First-principles data

Within DFT-PBEsol, Sn on the Bi site in BiTaO4 [Pnc2] (1-in-4 replacement) is found to have an energy of substitution of 0.41 eV.
A nanosheet of NbMo4SSe9 [Cm] (layer count 1) was studied in rVV10, where its formation enthalpy equals -0.57 eV/atom.
A (10-10)-oriented surface of La3In2Ga [P-3m1] (9.4 Å thick layer) was studied in DFT (LDA), where its work function Φ equals 3.32 eV.
Ti substituting for Cr in C11b Cr2Al [I4/mmm] (1 in 18) was studied in DFT-r2SCAN, where its energy of substitution equals -0.09 eV.